| compound | space group | system | functional | remark | result | experiment |
|---|---|---|---|---|---|---|
| tetragonal Co5PtCu | I4mm | - | BEEF-vdW | - | net magnetization 1.2 Bohr magnetons per atom | - |
| CdSnP2 | P-4m2 | - | HSE06 | - | calculated Eg (direct) 0.760 eV; optical transition energy (median) 4.522 eV | CdSnP2 (chalcopyrite, I-42d): band gap 1.15 eV |
| monoclinic HfPoSe4 | P2/m | - | TASK | doubtful | me* 0.35 m₀ | - |
| tetragonal Fr2PtH4 | I4/mmm | - | PBEsol | - | modulus of rigidity (Hill average) 4.75 GPa; Young's modulus E in the Hill approximation 12.76 GPa; second-order elastic constant C11 15.52 GPa; second-order elastic constant C12 11.51 GPa; second-order elastic constant C13 11.25 GPa | - |
| trigonal Hg2Mg2SSe3 | P3m1 | - | mTASK | - | calculated band gap Eg 1.4 eV | - |
| cubic MnFe3N4 | P-43m | - | PET-OMat-S (machine-learned potential) | without LO-TO splitting | highest phonon wavenumber at q = 0 (without LO–TO splitting) 588 cm^-1 | - |
| triclinic C22H18Cl2N2Pd | P-1 | at 6 GPa | rVV10 | without LO-TO splitting | highest phonon wavenumber at q = 0 (without LO–TO splitting) 3176 cm^-1 | - |
| cubic WGaI6 | F-43m | - | r2SCAN+SOC | - | near-Fermi-level density of states (DOS, window half-width ≈ 0.2 eV) 0.868 states/eV per atom | - |
| hexagonal Pd2Sn3 | P63/mmc | -4.5% biaxial strain in the (10-10) plane | r2SCAN | - | mean atomic volume 21 Å^3/atom | - |
| Hf2SnO | Fdd2 | at 4 GPa | MS-PBEl | - | mean atomic volume 18 Å^3/atom | - |
| trigonal BaB2O3F2 | P31m | - | r2SCAN+rVV10 | - | E_form -3.3 eV/atom | - |
| SnPb7Se4Te4 | Pm | -1.6% biaxial strain in the (010) plane | HSE06 | - | calculated Eg (direct) 0.616 eV | - |